Computed values

Mo3Zn (Pm-3n) was studied in AM05, where its formation energy per atom equals 0.02 eV/atom.